Calculated properties

formula  space group  system  method  remark  result
MgCuGa2  P42/mnm  -  r2SCAN  -  width of the hyperbolic range of photon energy 0.00 eV; chroma C* 2; lightness L* 89; redness a* 1; yellowness b* -2; least plasma energy over polarisations 6.15 eV
AuHgCd  P3m1  -  r2SCAN+rVV10  -  net moment 0.0 μB/atom
LiBeSb  R3m  -  r2SCAN+rVV10  -  net moment 0.0 μB/atom
MgNbB4  P6/mmm  -  r2SCAN  -  energy of formation -0.5 eV/atom
ScSe2  C2/m  (20-1) surface  r2SCAN  -  ionization energy 5.5 eV
Mg5Bi2Sb8  I4122  temperature: 900, bands: hse06, carriers: electrons, doping: 19  perturbation theory (r2SCAN)  -  electronic permittivity, as AMSET was given it 15.1
Nb2VMoSe6  P6_322  temperature: 300  Boltzmann equation in r2SCAN  without scattering by spins  mean lattice thermal conductivity in r2SCAN at 300 K 9.6 W/(m K); lattice thermal conductivity in its worst direction at 300 K by the Boltzmann equation in r2SCAN 3.97 W/(m K); ratio of the best direction's lattice thermal conductivity to the worst's at 300 K by the Boltzmann equation in r2SCAN 3.13
Nb3Mo2Ru2Ga2  I4/mmm  -  PBEsol  -  density 9.79 g/cm³; energy above competing phases 89 meV/atom; states at Fermi level 0.57 per eV per atom
RuRh3Be16Al4  P3m1  -  PBEsol  -  phonon-limited resistivity at 300 K 21 μΩ cm
LiLaY2  R-3m  -  r2SCAN  -  volume 32 Å³/atom
InSnAsSe  P3m1  -  HSE06  -  calculated band gap 0.5 eV
Mg2B2O  R-3m  spin-orbit: if heavy  r2SCAN  -  logarithmic mean energy of the phonons that couple in r2SCAN, with any correction for spin-orbit coupling 59.7 meV; London penetration depth without defects in r2SCAN, with any correction for spin-orbit coupling 70 nm; coherence length without defects in r2SCAN, with any correction for spin-orbit coupling 38 nm; spread of the superconducting gap over the Fermi surface in r2SCAN, with any correction for spin-orbit coupling 171 %; product of λ and the phonons' mean square energy in r2SCAN, with any correction for spin-orbit coupling 2938 meV²
NaInBiSb3  Pnma  temperature: 600, bands: hse06, carriers: electrons, doping: 19  strained cells' stresses (r2SCAN)  -  longitudinal modulus, as AMSET was given it 36 GPa
Sr2MgSbO6  Fm-3m  -  r2SCAN  -  volume 13 Å³/atom
Li5BaYHgSb4  P3m1  -  r2SCANh  -  calculated least direct gap 0.49 eV; density 5.41 g/cm³; energy above competing phases 22 meV/atom
Li2Rh3As  P4/nmm  -  r2SCAN  -  density 8.85 g/cm³; energy above competing phases 26 meV/atom; cohesive energy 4.17 eV/atom; states at Fermi level 0.33 per eV per atom